DFT results

rhombohedral ordered Ba0.5Sr0.5F2 in R-3m by r²SCAN → electron effective mass 0.52 m0
hexagonal Hf6GaP2 in P-62m by r²SCAN → bulk modulus 147 GPa